First-principles data

HSE06 hybrid DFT run on BeO (P63/m, hexagonal), neutral oxygen vacancy (V(O)), 36-atom cell, Be-rich (remark: doubtful: it includes the strain energy of another functional's geometry) finished: defect formation energy = 1.83 eV
optB88-vdW run on Mg2Al2Se3Te2 (P-3m1), neutral Mg-on-Al antisite, 63-atom cell, from the pure elements (remark: doubtful: it includes the strain energy of another functional's geometry) finished: defect formation energy = 0.35 eV
vdW-DF-cx run on MgZn3Si2O8 (Imm2, orthorhombic), neutral oxygen vacancy (V(O)) (next to 1 Si and 3 Zn), 28-atom cell, from the pure elements (remark: doubtful: it includes the strain energy of another functional's geometry) finished: defect formation energy = 4.70 eV
PBEsol+D3(BJ) run on Na5HCl4 (I4/mmm, tetragonal), neutral sodium vacancy (V(Na)) (next to 2 Cl and 4 H), 30-atom cell, from the pure elements (remark: doubtful: it includes the strain energy of another functional's geometry) finished: defect formation energy = 3.31 eV
DFT-LDA run on Hf3Ta3NbC7 (P1, triclinic), neutral hafnium vacancy (V(Hf)) (site 3 of 3), 28-atom cell, from the pure elements (remark: doubtful: it includes the strain energy of another functional's geometry) finished: defect formation energy = 7.34 eV
rVV10 run on Zr3TaTe8 (R-3m, rhombohedral), neutral zirconium vacancy (V(Zr)), 24-atom cell, from the pure elements finished: defect formation energy = 3.87 eV
GGA-PBEsol run on In2Ga3P5 (I-4m2), neutral P vacancy (next to 4 Ga), 30-atom cell, from the pure elements finished: defect formation energy = 3.50 eV
PET-OMat-S (machine-learned potential) run on HfFeCo4 (F-43m, cubic), neutral cobalt antisite on the hafnium site (Co(Hf)), 24-atom cell, from the pure elements finished: defect formation energy = 1.96 eV
BEEF-vdW run on CdHg4S2Se3 (Imm2, orthorhombic), neutral mercury vacancy (V(Hg)) (site 1 of 4), 30-atom cell, from the pure elements (remark: doubtful: it includes the strain energy of another functional's geometry) finished: defect formation energy = 1.64 eV
rVV10 run on LiAg2BiCl6 (R3, rhombohedral), neutral silver vacancy (V(Ag)) (site 2 of 2), 30-atom cell, from the pure elements (remark: doubtful: it includes the strain energy of another functional's geometry) finished: defect formation energy = 1.04 eV
HSE06 hybrid DFT run on La8SiSb5 (I-4, tetragonal), neutral nitrogen interstitial (N(i)), 28-atom cell, from the pure elements (remark: doubtful: it includes the strain energy of another functional's geometry) finished: defect formation energy = -1.58 eV
r²SCAN+rVV10 run on Y2Ni2O7 (Fd-3m, cubic), neutral oxygen interstitial (O(i)), 44-atom cell, from the pure elements finished: defect formation energy = 1.97 eV
OFR2 run on In3PAs2 (P21, monoclinic), neutral arsenic vacancy (V(As)) (site 2 of 2), 24-atom cell, from the pure elements (remark: doubtful: it includes the strain energy of another functional's geometry) finished: defect formation energy = 2.57 eV
BEEF-vdW run on SnGeSe2 (P21/c, monoclinic), neutral oxygen interstitial (O(i)), 32-atom cell, from the pure elements (remark: doubtful: it includes the strain energy of another functional's geometry) finished: defect formation energy = -0.69 eV
r2SCAN meta-GGA run on CuCo2Te4 (I41/amd, tetragonal), neutral copper antisite on the cobalt site (Cu(Co)), 28-atom cell, from the pure elements finished: defect formation energy = 0.87 eV
optPBE-vdW run on Y5SnSi2 (I4/mcm, tetragonal), neutral tin vacancy (V(Sn)), 32-atom cell, from the pure elements (remark: doubtful: it includes the strain energy of another functional's geometry) finished: defect formation energy = 3.81 eV
r²SCAN+SOC run on Zr6GaAl (P-6m2), neutral Al-on-Ga antisite, 48-atom cell, from the pure elements finished: defect formation energy = 0.10 eV
HSE06 hybrid DFT run on TaRu3 (P63/mmc, hexagonal), neutral ruthenium vacancy (V(Ru)), 24-atom cell, Ru-rich (remark: doubtful: it includes the strain energy of another functional's geometry) finished: defect formation energy = 2.37 eV
GAM run on Ti2FeCoSb2 (R3m, rhombohedral), neutral antimony vacancy (V(Sb)) (next to 1 Co and 3 Fe), 24-atom cell, from the pure elements (remark: doubtful: it includes the strain energy of another functional's geometry) finished: defect formation energy = 3.89 eV
HSE06 hybrid DFT run on Rh2Ni5Al7 (P2/m), neutral Ni-on-Al antisite (site 4 of 4), 28-atom cell, from the pure elements (remark: doubtful: it includes the strain energy of another functional's geometry) finished: defect formation energy = 1.94 eV
SevenNet-0 (machine-learned potential) run on Cd6ZnTe7 (R3m, rhombohedral), neutral cadmium vacancy (V(Cd)) (site 5 of 6), 42-atom cell, from the pure elements finished: defect formation energy = 1.66 eV
PET-MAD-S 1.6 (machine-learned potential) run on MgPtAl5 (P4/mmm, tetragonal), neutral magnesium antisite on the platinum site (Mg(Pt)), 28-atom cell, from the pure elements finished: defect formation energy = 4.67 eV
SCAN run on Zr2Ge3SiN8 (Imm2, orthorhombic), neutral germanium vacancy (V(Ge)) (4-fold site), 28-atom cell, from the pure elements (remark: doubtful: it includes the strain energy of another functional's geometry) finished: defect formation energy = 6.70 eV
PET-OMat-S (machine-learned potential) run on MgTi2Pt2CuZn2 (P-4m2, tetragonal), neutral zinc antisite on the titanium site (Zn(Ti)), 32-atom cell, from the pure elements finished: defect formation energy = 0.76 eV
GGA-PBEsol run on HfTiSi4 (Pmma, orthorhombic), neutral hydrogen interstitial (H(i)), 48-atom cell, from the pure elements finished: defect formation energy = 0.94 eV
PET-OMAD-S (machine-learned potential) run on ScAu4Zn2Al (R-3m, rhombohedral), neutral scandium vacancy (V(Sc)), 32-atom cell, from the pure elements finished: defect formation energy = 2.65 eV
GGA-PBEsol run on La2TiIr3Si4 (P-4m2, tetragonal), neutral silicon vacancy (V(Si)) (site 3 of 3), 30-atom cell, from the pure elements finished: defect formation energy = 2.76 eV
r²SCAN+rVV10 run on CoPdAu2In (P3m1, trigonal), neutral cobalt antisite on the gold site (Co(Au)) (8-fold site), 30-atom cell, from the pure elements (remark: doubtful: it includes the strain energy of another functional's geometry) finished: defect formation energy = 1.08 eV
SOGGA run on Sc3Ru2IrAl3 (P-62m, hexagonal), neutral scandium vacancy (V(Sc)), 27-atom cell, from the pure elements finished: defect formation energy = 3.81 eV
r²SCAN+D3(BJ) run on YGeBi (Cmcm, orthorhombic), neutral yttrium antisite on the bismuth site (Y(Bi)), 30-atom cell, from the pure elements (remark: doubtful) finished: defect formation energy = -0.15 eV
SevenNet-l3i5 (machine-learned potential) run on Rb2SiH5F (I4mm, tetragonal), neutral fluorine vacancy (V(F)), 36-atom cell, from the pure elements finished: defect formation energy = 4.95 eV
r2SCAN meta-GGA run on Nb6Mo5Al (C2/m), neutral Mo vacancy (site 2 of 3), 24-atom cell, from the pure elements finished: defect formation energy = 2.98 eV